Simulation summary

- CuIr$_{7}$ in Fm$\bar{3}$m, Au dopant on a Cu site (Au$_{Cu}$), 1 in 4: HSE06 N(E) within ~0.4 eV of E$_{F}$ 0.813 states/eV per atom
- L12 Ir$_{3}$V, Nb dopant on a vanadium site (Nb$_{V}$), 1 in 8: r2SCAN N(E) within ~0.4 eV of E$_{F}$ 0.553 states/eV per atom
- Al$_{2}$Mo$_{5}$Ti in P$\bar{4}$m2, Zn dopant on an Al site (Zn$_{Al}$), 12.5% Zn: HSE12s N(E) within ~0.4 eV of E$_{F}$ 0.489 states/eV per atom
- Ca$_{2}$Ir$_{3}$Si in R$\bar{3}$m, neutral vacancy on the Ca sublattice (V$_{Ca}$), 24-atom cell: r2SCAN N(E) within ~0.4 eV of E$_{F}$ 0.697 states/eV per atom
- AgCa$_{2}$Cu$_{4}$Ga$_{3}$ in C222, Al dopant on a Ga site (Al$_{Ga}$) (5-fold site), 1 in 9: r2SCAN N(E) within ~0.4 eV of E$_{F}$ 0.414 states/eV per atom
- CoNi2Al4 in R-3m, Fe substituting for Ni, 1 in 8: HSE06 N(E) within ~0.4 eV of E$_{F}$ 0.246 states/eV per atom
- NiAs-type aluminum phosphide in P6$_{3}$/mmc, (11$\bar{2}$0) surface plane, 7.2 Å film: WC N(E) within ~0.4 eV of E$_{F}$ 0.281 states/eV per atom
- CaLaSe$_{2}$ in P4/mmm, K dopant on a La site (K$_{La}$), 25% K: SOGGA11 N(E) within ~0.4 eV of E$_{F}$ 0.275 states/eV per atom
- AuGaSc in P6$_{3}$/mmc, neutral vacancy on the Ga sublattice (V$_{Ga}$), 36-atom cell: r2SCAN N(E) within ~0.4 eV of E$_{F}$ 0.490 states/eV per atom
- Al$_{4}$C$_{4}$SiV$_{7}$ in Aem2, far pair: optB88-vdW N(E) within ~0.4 eV of E$_{F}$ 0.567 states/eV per atom
- MoS$_{8}$TiV$_{2}$ in Pmm2: r2SCAN+rVV10 N(E) within ~0.4 eV of E$_{F}$ 0.382 states/eV per atom, electron spin polarization in an energy window around E$_{F}$ 22.69 %, highest spin moment of any atom 0.886 μB
- AuBaIn$_{2}$Si in I4mm, neutral vacancy on the Ba sublattice (V$_{Ba}$), 25-atom cell: r2SCAN N(E) within ~0.4 eV of E$_{F}$ 0.366 states/eV per atom
- δ3-molybdenum mononitride, K dopant on a Mo site (K$_{Mo}$) (site 2 of 2), 1 in 16: HSE06 (remark: doubtful: the cells may differ in a second way, such as a distortion that only some of them made, so their differences needn't come from the stated change) N(E) within ~0.4 eV of E$_{F}$ 0.239 states/eV per atom
- ordered Ga$_{0.7}$Al$_{0.3}$ in P$\bar{1}$: HSE06 (remark: doubtful) N(E) within ~0.4 eV of E$_{F}$ 0.307 states/eV per atom
- AlCuIn$_{4}$O$_{8}$ in F$\bar{4}$3m, neutral Cu antisite on the In site (Cu$_{In}$), 28-atom cell: r2SCAN+D3(BJ)-ATM N(E) within ~0.4 eV of E$_{F}$ 0.188 states/eV per atom, electron spin polarization in an energy window around E$_{F}$ -87.65 %, net magnetic moment of the simulation cell (spin only) 2.016 μB, highest spin moment of any atom 0.534 μB
- Ta5TiC5Si in Cm, O substituting for C (site 4 of 5), 20% O: r2SCAN+D3(BJ)-ATM+SOC N(E) within ~0.4 eV of E$_{F}$ 0.326 states/eV per atom
- Al$_{2}$V in Fddd, Zn dopant on an Al site (Zn$_{Al}$) (next to 8 Al and 4 V), 1 in 32: HSE06 (remark: doubtful: the cell isn't fully relaxed) N(E) within ~0.4 eV of E$_{F}$ 0.350 states/eV per atom
- Ga$_{3}$Mg$_{3}$Ru$_{2}$ in P$\bar{6}$2m: r2SCAN N(E) within ~0.4 eV of E$_{F}$ 0.455 states/eV per atom
- Cu$_{2}$La$_{5}$Ni$_{5}$ in C2/m, Sr dopant on a La site (Sr$_{La}$) (11-fold site), 1 in 15: PBEsol N(E) within ~0.4 eV of E$_{F}$ 0.680 states/eV per atom
- Al$_{2}$Pd$_{7}$Sr$_{3}$ in R$\bar{3}$m: HSE06 N(E) within ~0.4 eV of E$_{F}$ 0.313 states/eV per atom
- ordered Ta$_{0.5}$Nb$_{0.5}$N in P3m1, O dopant on a N site (O$_{N}$) (site 3 of 8), 12.5% O: r2SCAN-L N(E) within ~0.4 eV of E$_{F}$ 0.271 states/eV per atom
- Fe$_{2}$Si$_{4}$Zr$_{3}$ in C2/m: r2SCAN N(E) within ~0.4 eV of E$_{F}$ 0.510 states/eV per atom
- HfMoN$_{2}$ in P312: HSE12s N(E) within ~0.4 eV of E$_{F}$ 0.265 states/eV per atom
- B2 rhodium aluminide: PBEsol N(E) within ~0.4 eV of E$_{F}$ 0.327 states/eV per atom
- AlNb$_{14}$Ti in P4/mmm, neutral vacancy on the Nb sublattice (V$_{Nb}$) (site 1 of 5), 32-atom cell: PBEsol N(E) within ~0.4 eV of E$_{F}$ 1.187 states/eV per atom
- face-centered cubic platinum, substitutional Nb (Nb$_{Pt}$), 3.7% Nb: MS1 N(E) within ~0.4 eV of E$_{F}$ 1.229 states/eV per atom
- Co$_{4}$MoRhRuTa in Amm2: HISS+SOC N(E) within ~0.4 eV of E$_{F}$ 0.380 states/eV per atom
- B$_{5}$Fe$_{12}$Si in Immm: OFR2 N(E) within ~0.4 eV of E$_{F}$ 0.753 states/eV per atom, electron spin polarization in an energy window around E$_{F}$ -31.91 %, highest spin moment of any atom 2.326 μB
- TaW3S5Te3 in Pm, Se substituting for S (site 2 of 5), 1 in 10: r2SCAN+rVV10 N(E) within ~0.4 eV of E$_{F}$ 0.312 states/eV per atom
- Al$_{4}$Co in I4/mmm, neutral Al antisite on the Co site (Al$_{Co}$), 25-atom cell: MGGAC N(E) within ~0.4 eV of E$_{F}$ 0.340 states/eV per atom
- Cu$_{12}$WZn$_{2}$ in C2/m: r2SCAN N(E) within ~0.4 eV of E$_{F}$ 0.383 states/eV per atom, electron spin polarization in an energy window around E$_{F}$ -2.24 %, highest spin moment of any atom 0.883 μB, E$_{mix}$ (ref. WCu$_{4}$ and ZnCu$_{4}$, both R$\bar{3}$m) 92.73 meV atom⁻¹
- GaMg$_{3}$ in R$\bar{3}$m, neutral vacancy on the Mg sublattice (V$_{Mg}$) (site 1 of 2), 32-atom cell: r2SCAN N(E) within ~0.4 eV of E$_{F}$ 0.352 states/eV per atom